| compound | system | functional | remark | result |
|---|---|---|---|---|
| amorphous In-Ga oxide (In:Ga = 2:1) | In atom (bonded to 5 O; 3.86 Å from the defect) at an O vacancy (charge 0; the missing O was bonded to 2 In and 1 Ga; nearest metals In at 1.9 Å, In at 2.1 Å, Ga at 2.2 Å, In at 3.6 Å and In at 3.6 Å) | r2SCAN meta-GGA | such values missed their lab check, which had only other elements; a learned potential made the glass; it may ionize in a larger cell | quadrupole coupling C_Q of ¹¹⁵In -181 MHz; field-gradient asymmetry η 0.68 |
| baddeleyite (zirconium oxide) | Ta_Zr–O_i complex, charge 0, spin 1/2, about C1 symmetry, nucleus: O with 1 O at 2.03 Å and 3 Zr at 2.10 to 2.21 Å, 2.03 Å from the atom with the most spin | r²SCAN on HSE06 geometries | this charge is never the stable one; in a test radical the isotropic part was over 25% off the all-electron value | isotropic ¹⁷O hyperfine coupling a -70.4 MHz; axial ¹⁷O hyperfine coupling b (A∥ = a + 2b) -66.4 MHz |
| reaction WF6* → WF5* + F* on Si-terminated tetragonal WSi2(112) precovered with 3.2 N(CH3)2 per nm² | 1.24 nm² of surface per periodic cell | harmonic transition-state theory on RPBE//rev-vdW-DF2 | may be too fast, as any rise to the separated fragments isn't counted; the reactant is unbound in this method, so this means little | log10 of the forward rate constant in s⁻¹ (200 °C) 6.2; log10 of the forward rate constant in s⁻¹ (300 °C) 7.2; log10 of the forward rate constant in s⁻¹ (400 °C) 8.0 |
| amorphous In-Zn oxide (In:Zn = 1:1) | O atom (bonded to 3 In and 1 Zn; 3.12 Å from the defect) at an O vacancy (charge 0; the missing O was bonded to 2 In and 2 Zn; nearest metals In at 1.7 Å, In at 2.0 Å, Zn at 2.1 Å, Zn at 2.5 Å and In at 3.6 Å) | r2SCAN meta-GGA | not checked against measurements; a learned potential made the glass; with the core hole its sign may differ | initial-state O 1s binding-energy shift (relative to its element's mean in the defect-free film) 0.14 eV; initial-state O 1s binding-energy shift (relative to the same atom without the defect) 0.06 eV |
| amorphous indium gallium zinc oxide with an atomic ratio of In:Ga:Zn = 1:4:1 | Ga atom (bonded to 4 O at 1.81 to 1.90 Å) (the highest in coupling of 3 such), quenched sample no. 6, free of defects | r²SCAN with semicore states | such values missed their lab check; a learned potential made the glass | quadrupole coupling C_Q of ⁷¹Ga 16.7 MHz |
| amorphous InGaZnO4 surface model (OH coverage = 6.9 nm⁻²) | band of the antisymmetric C-H stretch of CH3 bonded to C (6 modes per cell) at the reacting site before the step O-H* + O-SiH2(NHtBu)* → (O)2SiH2* + tBuNH2 (earlier: SiH2(NHtBu)2 binds at O-H and loses NHtBu as tBuNH2), cell covering 1.2 square nanometres | GGA-PBEsol | such values missed their lab check in r2SCAN+rVV10; one small patch, and a learned potential made the glass | harmonic wavenumber (intensity-weighted mean) 3023 cm-1 |
| CH3CH2OH* dissociation to CH2CH2OH* + H* on CH2CHCH2/Ir(111) with 2.9 CH2CHCH2 species/nm² | 1.03 nm² of surface per periodic cell | RPBE//rev-vdW-DF2 | it binds differently on the clean surface | energy of the transition state less that on the clean surface, both relative to the gas 1.07 eV |
| m-hafnium dioxide | Ba_Hf–Ta_Hf complex, charge 0, spin 1/2, about C1 symmetry, nucleus: Hf with 7 O at 1.97 to 2.45 Å, 2.27 Å from the atom with the most spin | DD-PBE0 on HSE06 geometries | this charge is never the stable one | net spin on the atom (in its Voronoi cell) -0.013 electrons |